First-principles data

D022 NbAl3 (I4/mmm), Hg substituting for Al (site 2 of 2), 1 in 27 by AM05 (remark: doubtful: it includes the strain energy of another functional's geometry) → substitution energy 1.1 eV
ordered In<sub>0.5</sub>Al<sub>0.5</sub>P (No. 6), Cd at the In position (Cd<sub>In</sub>) (site 3 of 3), substituted fraction x = 1/6 by MACE-MPA-0 (machine-learned potential) → substitution energy 0.3 eV
Ti6Ni7Al16 (Fm-3m), Zn substituting for Al (12-fold site), 1 in 16 by r²SCAN+rVV10 → substitution energy 0.6 eV
Cr<sub>4</sub>VTe<sub>8</sub> (No. 164), Se at the Te position (Se<sub>Te</sub>) (3-fold site), substituted fraction x = 1/16 by DFT (PBEsol) → substitution energy -0.4 eV
Sc<sub>6</sub>PdSi<sub>2</sub> (No. 157), Bi at the Si position (Bi<sub>Si</sub>), substituted fraction x = 1/6 by vdW-DF3-opt2 (remark: doubtful: it includes the strain energy of another functional's geometry) → substitution energy 0.0 eV
Sr2Au3Ga (Pmm2), Si substituting for Ga, 1 in 4 by DFT (r2SCAN) → substitution energy 0.1 eV
Al (No. 157), In on a lattice site (In<sub>Al</sub>) (site 1 of 4), substituted fraction x = 1/54 by hybrid DFT (HSE06) → substitution energy 0.8 eV
Mg<sub>2</sub>RhAl<sub>4</sub>Ge<sub>2</sub> (No. 12), Sn at the Al position (Sn<sub>Al</sub>), substituted fraction x = 1/16 by DFT (r2SCAN) → substitution energy 1.4 eV
BaRh<sub>3</sub>Ge<sub>2</sub> (No. 191), Sr at the Ba position (Sr<sub>Ba</sub>), substituted fraction x = 1/6 by DFT (r2SCAN) → substitution energy -0.2 eV
Cr<sub>3</sub>Fe<sub>3</sub>GeAs<sub>2</sub> (No. 157), Mn at the Fe position (Mn<sub>Fe</sub>), substituted fraction x = 1/9 by DFT (r2SCAN) (remark: doubtful: it includes the strain energy of another functional's geometry) → substitution energy -0.1 eV
Ta5As2P3 (P-6m2), Ge substituting for As, 1 in 6 by rev-vdW-DF2 (remark: doubtful: it includes the strain energy of another functional's geometry) → substitution energy 1.2 eV
inverse Heusler Fe<sub>2</sub>CoGe, Pd at the Co position (Pd<sub>Co</sub>), substituted fraction x = 1/8 by rVV10 (remark: doubtful: it includes the strain energy of another functional's geometry) → substitution energy 0.4 eV
TiMoAlN (No. 186), vanadium at the Mo position, substituted fraction x = 1/8 by hybrid DFT (HSE06) → substitution energy -1.4 eV
AuAl7 (Fm-3m), Ge substituting for Al (next to 12 Al), 1 in 56 by DFT (r2SCAN) → substitution energy 0.5 eV
In2Ga6P7As (R3m), B substituting for Ga (site 6 of 6), 1 in 18 by DFT (r2SCAN) → substitution energy 1.7 eV
As<sub>2</sub>Se<sub>3</sub> (No. 12), Mn at the As position (Mn<sub>As</sub>) (6-fold site), substituted fraction x = 1/12 by DFT (LDA) (remark: doubtful: it includes the strain energy of another functional's geometry) → substitution energy -0.2 eV